First-principles data

At the r2SCAN, of the electrons alone, at long wavelengths level, zircon-type yttrium arsenate (space group I41/amd) shows a refractive index of 1.828 and a birefringence of 0.116. According to DFT-HSE06, LuSBr (space group Pmmn) has a calculated least direct gap of 3.90 eV.